Computed values

* InGaZnO$_4$ (amorphous), Ga atom (neighbours O at 1.84, 1.84 and 1.85 Å; nearest metal Ga at 2.98 Å; 1.76 Å from the defect) with the most spin in its sphere at an O vacancy (charge +1; the missing O was bonded to 2 Ga and 1 Zn; nearest metals Ga at 1.8 Å, Ga at 1.8 Å, Zn at 2.4 Å, Ga at 3.9 Å and In at 3.9 Å): r²SCAN (remark: not checked against measurements; a learned potential made the glass; this method's Ga and In couplings were 30 to 70% too small in two measured radicals; the isotropic part lacks core polarization; this form is never the stable one in HSE06) isotropic ⁶⁹Ga hyperfine coupling 836 MHz, principal ⁶⁹Ga hyperfine value (smallest in size) 781 MHz, principal ⁶⁹Ga hyperfine value (middle in size) 786 MHz, principal ⁶⁹Ga hyperfine value (largest in size) 942 MHz
* H-terminated diamond(111) (one H per surface C atom), band of the bend of CH bonded to three C (2 modes per cell) at the reacting site before the step C-H* + HfCl4 → C-HfCl3* + HCl, cell area 0.9 nm²: r²SCAN+rVV10 harmonic wavenumber (intensity-weighted mean) 1263 cm-1, harmonic wavenumber with D in place of H 1068 cm-1
* amorphous Al2O3 with 7.2 F per nm², reaction Al(hfac)* + 2 F* → Al vacancy + AlF2(hfac)(g) at a top Al atom (originally bonded to 2 O and 2 F), 1.11 nm² cell: ωB97M-V//r²SCAN+rVV10 (remark: not checked against measurements; one patch of a glass that a learned potential made; the surface is metastable, as it has a lower form) desorption energy of the etch product 2.89 eV
* the reaction MoH2Cp2* + H* → MoHCp2* + H2* on Si-terminated tetragonal MoSi2(112): r²SCAN+rVV10//rev-vdW-DF2 (remark: the same calculation in rev-vdW-DF2 missed its lab check) activation barrier from the separately adsorbed reactants 1.11 eV
* monoclinic HfZrO$_4$ (HZO) [#7], oxygen monovacancy (V$_{O}$), chemically ordered alloy, most stable configuration at every charge state: DD-r²SCAN (remark: not checked against measurements) relaxation volume (charge +1, Fermi level at the valence band top) -1.0 Å³, relaxation volume (charge +1, Fermi level at the conduction band bottom) 1.1 Å³
* the gas-phase dissociation GeH2(NH2)⁺ → GeH(NH2) + H⁺: ωB97M-V//ωB97X-D3(BJ) (remark: not checked against measurements) dissociation energy at 0 K 8.28 eV
* Σ19 (116)[1-10] symmetric tilt grain boundary in CsCl-type RhAl: r²SCAN shortest Al-Al distance 2.64 Å, shortest Al-Rh distance 2.42 Å, shortest Rh-Rh distance 2.72 Å
* S-substituted rutile TiO$_2$ (1 S_O per 8-f.u. cell), stress-free, space group Cm, the ideal rutile cell's axes a ≤ b: GGA-PBEsol (remark: not checked against measurements) lattice constant a 4.731 Å, lattice constant b 4.752 Å, lattice constant c 2.964 Å, volume per formula unit 33.23 Å³, largest deviation of a cell angle from 90° 4.2 degrees
* Al at the Σ5 (210)[001] symmetric tilt grain boundary in bcc Mo, substituting for Mo 0.3 Å from the boundary plane, one solute atom per 0.89 nm²: r²SCAN (remark: this method missed its lab check) segregation energy from a substitutional site in bulk Mo (negative if bound) -0.27 eV
* surface reaction SiCl$_4$_ad → SiCl$_3$_ad + Cl_ad on Si-precovered, Si-terminated C54-TiSi$_2$(111) (8.8 Si_ad nm⁻²), surface cell area 1.36 nm²: optB88-vdW//rev-vdW-DF2 (remark: the same calculation in rev-vdW-DF2 missed its lab check on clean surfaces' barriers; DFT didn't follow the whole path) activation barrier from the adsorbed reactant 0.64 eV, reverse activation barrier from the separately adsorbed products 1.22 eV, energy of the transition state relative to the gas-phase reactant 0.14 eV
* Si (silicon), sulfur–oxygen complex (S$_{Si}$–O$_{i}$), charge +1, spin 1/2, about C1 symmetry, nucleus: Si with 4 Si at 2.35 to 2.36 Å, 3.66 Å from the atom with the most spin: r²SCAN on HSE06 geometries (remark: the isotropic part lacks core polarization) isotropic ²⁹Si hyperfine coupling a -30.0 MHz, axial ²⁹Si hyperfine coupling b (A∥ = a + 2b) -2.28 MHz
* Zn(iPr)2 adsorbed on α-cristobalite SiO2(101) with 4.9 single silanols per nm², 0.61 intact molecules per nm²: r²SCAN+rVV10 deformation energy of the surface 0.06 eV, deformation energy of the adsorbate 0.01 eV, interaction energy of the deformed adsorbate and surface -0.82 eV, nonlocal dispersion term of the adsorption energy -0.45 eV
* gas-phase reaction Al(dmap)3 → Al(dmap)2 + dmap, dmap: 1-dimethylamino-2-propoxo: PBE0-D3(BJ) Al-O distance to the leaving ligand in the reactant 1.735 Å, Al-N distance to the leaving ligand in the reactant 4.043 Å, total Wiberg-Mayer bond order to the leaving ligand 0.65, relaxed force constant of the bond that breaks 296 N/m, Bader charge on the leaving ligand in the reactant -0.85 e, electronic dissociation energy to unrelaxed fragments 525 kJ/mol
* the gas-phase dissociative ionization e⁻ + Hf(OMe)4(OH2) → Hf(OMe)4⁺ + H2O + 2 e⁻: r²SCAN-D4//ωB97X-D3(BJ) (remark: not checked against measurements) thermochemical threshold energy at 0 K 9.20 eV
* formation of [Hg(C$_2$H$_3$N$_3$)(OH)(H$_2$O)$_2$]⁺ from [Hg(H$_2$O)$_6$]²⁺ and C$_2$H$_2$N$_3$⁻ with release of 3 H$_2$O in aqueous solution, ligand, in any protonation state: 1,2,4-triazole: PBE0-D3(BJ)/SMD//B3LYP-D4 with 12 explicit outer waters (remark: the same calculation in ωB97M-V/SMD missed its lab check; the method's mean absolute error on like measurements is 2.2 log units) log10 of the binding constant at 25 °C 14.3
* amorphous In-Ga-Zn oxide (In:Ga:Zn = 4:2:3), In atom (bonded to 5 O and 1 H; to 6 O without the defect; 2.09 Å from the defect) at an O vacancy holding two H (charge +2; as one H on metal and a hydroxyl; the missing O was bonded to 3 In and 1 Zn; nearest metals In at 2.0 Å, Zn at 2.1 Å, In at 2.3 Å, In at 2.7 Å and Ga at 3.1 Å): r²SCAN (remark: not checked against measurements; a learned potential made the glass; without the cell's charged background, about 0.2 eV higher per unit of positive charge; with the core hole its sign may differ) initial-state In 1s binding-energy shift (relative to its element's mean in the defect-free film) 0.30 eV, initial-state In 1s binding-energy shift (relative to the same atom without the defect) 0.27 eV
* 1T-hafnium disulphide, sodium interstitial (Na$_{i}$): DD-RSH-CAM + a hydrogenic model with r²SCAN's band mass (remark: a lower state may be missing; this method missed its lab check) transition level above valence band (+1/0) 2.02 eV, transition level below conduction band (+1/0) 0.02 eV
* AlN (aluminum nitride), vacancy–hydrogen complex (V$_{Al}$–H$_{i}$), charge 0, Cs symmetry, local vibrational mode: the 2nd highest of 3, a bend or wag of H across its bond to N: HSE06 at r²SCAN's lattice (remark: the ground state's spin is unsure) harmonic wavenumber 1004 cm-1
* single Mo adatom on the Cu_0.75In_0.25 top layer of Cu(100): transition-state theory on r²SCAN+rVV10 (remark: not checked against measurements; the adatom is metastable, as it's lower once it enters or rearranges the surface; the adatom is partly embedded, or the surface buckles under it; functionals disagree on its spin; the added element's arrangement is assumed; the prefactor is assumed, and may be tenfold off) rate per path of exchange with a surface atom (25 °C) 29000 s⁻¹, rate per path of exchange with a surface atom (100 °C) 1.1e+06 s⁻¹, rate per path of exchange with a surface atom (250 °C) 6.9e+07 s⁻¹, rate per path of exchange with a surface atom (400 °C) 6.9e+08 s⁻¹
* Hacac* → acac* + H* on the Ru(10$\bar{1}$5) surface, Hacac: acetylacetone (enol), acac: acetylacetonate: optB88-vdW//rev-vdW-DF2 (remark: the same calculation in rev-vdW-DF2 missed its lab check) activation barrier from the adsorbed reactant 0.66 eV, energy of the transition state relative to the gas-phase reactant -1.77 eV
* the gas-phase dissociation InOBr⁻ → InBr⁻ + O: ωB97M-V//ωB97X-D3(BJ) (remark: not checked against measurements) dissociation energy at 0 K 3.73 eV
* amorphous In-Ga-Zn oxide (In:Ga:Zn = 2:1:3), Zn atom (bonded to 5 O at 1.94 to 2.25 Å), defect-free, quenched sample 2: HSE06 on r²SCAN geometries (remark: such values missed their lab check; a learned potential made the glass) quadrupole coupling C_Q of ⁶⁷Zn -26.1 MHz
* amorphous In-Ga mixed oxide with a molar In-to-Ga ratio of 3:1, Ga atom (with a share of the trapped electrons; neighbours O at 1.84, 1.90 and 1.99 Å; nearest metal In at 2.82 Å; 1.6 Å from the defect) at an O vacancy holding one H (charge -1; as H on metal; the missing O was bonded to 4 In; nearest metals Ga at 1.6 Å, In at 2.2 Å, In at 2.3 Å, In at 2.6 Å and In at 3.7 Å): HSE06 ΔSCF on r²SCAN geometries (remark: not checked against measurements; a learned potential made the glass; it may ionize in a larger cell; metals trap two of the electrons, and in HSE06 such forms are almost never as stable as charge +1; without the cell's charged background, about 0.2 eV higher per unit of positive charge) core-level Ga 2p binding-energy shift (relative to its element's mean in the defect-free film) -0.56 eV
* cubic RuAl (ruthenium aluminide) [#221], freestanding 0.96-nm-diameter nanowire oriented along the [111] direction, Al$_{14}$Ru$_{14}$ per period, 28 atoms in total: PBEsol on rescaled r²SCAN geometries (remark: not checked against measurements) excess energy over the bulk crystal (0 K) 0.965 eV/atom, excess energy per nominal surface area (0 K) 2.80 J/m²